Computed values

crystal  symmetry  functional  net moment [μB/atom]
Cu3Au-type ScIr3  -  r2SCAN+rVV10  0.00
Zr2Se  P63/mmc  r²SCAN  0.00